Calculated properties

With r2SCAN on HSE06 geometries, we obtain for C on Si's site next to Ge on Si's site in α-quartz SiO2 [P3221] (charge -1, spin 1/2, about C1 symmetry, nucleus: O with 1 C at 1.40 Å and 1 Si at 1.62 Å, 4.07 Å from the atom with the most spin) (remark: this charge is never the stable one; in a test radical the isotropic part was over 25% off the all-electron value) an isotropic hyperfine interaction with the oxygen-17 nucleus of -18.6 MHz and a ¹⁷O anisotropic HFCC A_aniso (A∥ = A_iso + 2A_aniso) of -3.45 MHz.